First-principles data

a-Co–Y–W (75 at.% Co, 20 at.% Y and 5 at.% W) | r2SCAN (remark: a learned potential made the glass; the density missed its lab check) | mean coordination by solid-angle shells 12.085 | mean bond length by solid-angle shells 2.735 Å